With r²SCAN, we obtain for the point defect Bi_Si in zinc-blende Ge0.5Si0.5 (ordered model, charge +1) a d(Bi–Ge) for the 4 closest Ge atoms of 2.68 Å and a longitudinal force constant ΦL(Bi–Ge) for the 4 Ge atoms nearest to Bi of 6.7 eV/Å².